When orthorhombic Y$_{2}$Au$_{2}$Ga (No. 65) is calculated with r2SCAN+SOC, the V/N is 22 Å³/atom.
We ran GGA-PBEsol on cubic CuSnSb (No. 216) and found that its V/N is 22 Å³/atom.